{"compound": "C7H3O2N2Cl", "space_group": "P-1, No. 2", "method": "r²SCAN+rVV10", "electron mass (at 4° from [011]) [m_e]": 7.5, "electron mass (at 13° from [11−1]) [m_e]": 21}